- a free-standing (10-10) film of 6 cation layers cut from wurtzite (P63mc) AlN, 3×2 cell, bare, doped with 1 Ga for Al per 92 Å² cell, dopants in the second cation layer: one-shot HSE06 on r2SCAN+rVV10 orbitals and geometries (remark: the same calculation in r2SCAN+rVV10 missed its lab check) Ga segregation energy from the middle of the slab, negative values favourable -0.030 eV per Ga
- Pca2_1 ZrO₂ (001) slab in vacuum (6 cation layers), polar c axis, 1×2 cell, 2 OH⁻ on the P+ face and 2 H⁺ on the P− face, 2 Ga_Zr + 1 V_O per 53 Å² cell, Ga in the outermost cation layer of the P− face: PBEsol on r2SCAN+rVV10 geometries (remark: the same calculation in r2SCAN+rVV10 missed its lab check; the doped film is only metastable with the dopants in the middle; includes a rearrangement of a face with the dopants in the middle) Ga segregation energy from the middle of the slab, negative values favourable -0.711 eV per Ga
- a free-standing (110) film of 6 cation layers cut from rutile (P42/mnm) SnO2, 2×1 cell, bare, doped with 2 Ga for Sn and 1 O vacancy per 43 Å² cell, dopants in the second cation layer: r2SCAN on r2SCAN+rVV10 geometries (remark: the same calculation in r2SCAN+rVV10 missed its lab check) Ga segregation energy from the middle of the slab, negative values favourable 0.039 eV per Ga